Compound; Symmetry; Case; Method; Energy relative to the P1 order with 100% unlike pairs [meV/atom]
triclinic AlGaMgSSe2Te; P1, triclinic; P1 ordering, 50% unlike pairs; r2SCAN meta-GGA; 8.467
triclinic GaInSe3TeZn; P1, triclinic; P1 ordering, 67% unlike pairs; HSE06 hybrid DFT; 6.365